silicon carbodiimide nitride (Si₂CN₄) (Aea2), Zn dopant on a Si site (ZnSi) by DD-RSH-CAM (remark: this charge state isn't settled) → distance from the Zn atom to its nearest neighbour, N (charge +4) 1.83 Å, displacement of the Zn atom from the lattice site (charge +4) 1.74 Å, distance from the Zn atom to its nearest neighbour, N (charge +3) 1.85 Å, displacement of the Zn atom from the lattice site (charge +3) 1.75 Å, distance from the Zn atom to its nearest neighbour, N (charge +1) 1.92 Å, displacement of the Zn atom from the lattice site (charge +1) 0.23 Å